Simulation summary

| Compound | Symmetry | Theory | Remark | Energy of mixing from V2Pt3Pd and V2Ni3Pd in the Pmm2 structure [meV/atom] |
|---|---|---|---|---|
| V2NiPt2Pd | Pmm2 | DFT-LDA | doubtful: it includes the strain energy of another functional's geometry | -12.21 |